Si (silicon), B_Si–Si_i, net spin 0 μB at charge +1 and 1 μB at charge 0
functional: DD-r²SCAN
remark: one charge is never the lowest (negative U); such values missed their lab check
vertical photoionization energy (electron release from charge 0): 0.94 eV
vertical emission energy if radiative (hole capture at charge 0): 0.21 eV